First-principles data

- N dangling bond (backed by three Ga) near the interface of Al2SiO5 on GaN(0001), 1.2 Å into the GaN from interface 2, the N face, (000-1), of GaN against Al2SiO5: TASK (remark: one site in one model; shallow levels aren't counted) equilibrium charge state with E_F = E_VBM of GaN 1 e, stable charge state at the CBM of GaN -1 e